DFT results

CuPt-ordered In0.5Al0.5P, biaxial ε_∥ = -1.5%, (0001) plane / PBE / a-axis length: 3.989 Å / lattice parameter c: 20.05 Å / density ρ: 3.673 g/cm³ / average nearest-neighbor distance ⟨d_NN⟩: 2.416 Å / shortest bond length from P to its first coordination sphere: 2.368 Å / distance from P to its farthest first-shell neighbor: 2.577 Å
ordered Ta0.75Nb0.25C in Cmmm, biaxial ε_∥ = +2%, (001) plane / PBEsol / a-axis length: 6.410 Å / b-axis lattice constant: 9.053 Å / lattice parameter c: 3.106 Å / density ρ: 12.60 g/cm³ / average nearest-neighbor distance ⟨d_NN⟩: 2.229 Å / shortest bond length from Nb to its first coordination sphere: 2.241 Å
PbSe (lead selenide), 2D form / PBEsol / a-axis length: 4.328 Å / average nearest-neighbor distance ⟨d_NN⟩: 2.793 Å / thickness excluding van der Waals radii: 2.842 Å / shortest bond length from Pb to its first coordination sphere: 2.793 Å / distance from Pb to its farthest first-shell neighbor: 3.060 Å
Ba3Pb2SnO9 (barium lead tin oxide) in Cmmm, 10 GPa / r²SCAN / a-axis length: 5.870 Å / b-axis lattice constant: 17.62 Å / lattice parameter c: 4.151 Å / density ρ: 8.423 g/cm³ / average nearest-neighbor distance ⟨d_NN⟩: 2.224 Å / average Pb-site bond length (6 nearest neighbors): 2.096 Å